Simulation summary

Q: What does r2SCAN give for an Ag dopant on an Al site (Ag$_{Al}$) in ordered Ga$_{0.25}$Al$_{0.75}$P [P-43m, no. 215] (an ordered alloy)?
A: The d$_{NN}$(Ag–P) at q = +1 is 2.48 angstrom, the off-center displacement of Ag (charge state +1) is 0.01 angstrom, the d$_{NN}$(Ag–P) at q = -1 is 2.46 angstrom, the off-center displacement of Ag (charge state -1) is 0.01 angstrom, the d$_{NN}$(Ag–P) at q = -2 is 2.45 angstrom and the off-center displacement of Ag (charge state -2) is 0.01 angstrom.